First-principles data

Formula  Space group  System  Functional  Remark  Formation energy [eV]
Ga$_2$Hf$_5$N$_3$  R-3m  V$_{\mathrm{Ga}}^{×}$ defect, relative to the pure elements, supercell of 40 atoms  r²SCAN+SOC  doubtful: it includes the strain energy of another functional's geometry  2.95
Pb$_5$Mg$_2$S$_7$  C2/m  S$_{\mathrm{Pb}}^{×}$ defect (site 2 of 3), relative to the pure elements, supercell of 42 atoms  vdW-DF3-opt1  doubtful: it includes the strain energy of another functional's geometry  2.65
CaCO$_3$-IIIb  P-1  V$_{\mathrm{Ca}}^{×}$ defect (8-fold site), relative to the pure elements, supercell of 40 atoms  MACE-MPA-0 (machine-learned potential)  -  8.47
InSb$_5$Te$_9$  P3m1  V$_{\mathrm{Te}}^{×}$ defect (site 4 of 9), relative to the pure elements, supercell of 45 atoms  r²SCAN+rVV10  -  1.60
Sn$_4$Pt$_3$La$_2$Mg  P-4m2  V$_{\mathrm{La}}^{×}$ defect, relative to the pure elements, supercell of 30 atoms  HSE06 hybrid DFT  doubtful: it includes the strain energy of another functional's geometry  4.68
CuLa$_3$  Imm2  V$_{\mathrm{Cu}}^{×}$ defect, La-rich case, periodic cell with 36 atoms  r2SCAN meta-GGA  doubtful: this method may have relaxed the cell to another structure than the given one  0.35
TiNb4TaC6  P1  neutral C vacancy (next to 4 Nb and 2 Ti), 36-atom cell, from the pure elements  PET-OMAD-S (machine-learned potential)  -  0.16
Cd3ZnSe2Te2  Pmm2  neutral Cd-on-Te antisite (next to 4 Cd), 32-atom cell, from the pure elements  DFT (PBEsol)  -  2.38
GaY$_2$Si$_2$  P4/mbm  V$_{\mathrm{Ga}}^{×}$ defect, relative to the pure elements, supercell of 30 atoms  HSE06 hybrid DFT  doubtful: it includes the strain energy of another functional's geometry  1.09
CdSn3Se4  R-3m  neutral Se vacancy (next to 3 Cd and 3 Sn), 32-atom cell, from the pure elements  DFT-LDA  doubtful: it includes the strain energy of another functional's geometry  2.65
Ni$_9$Ti$_2$Sb  P4/mmm  V$_{\mathrm{Ni}}^{×}$ defect (site 2 of 4), relative to the pure elements, supercell of 48 atoms  r²SCAN+rVV10  -  2.15
monoclinic Zn₃AsBr₂I  #6  neutral Br vacancy (3-fold site), supercell size: 28 atoms, reference: pure elements  r2SCAN meta-GGA  -  4.10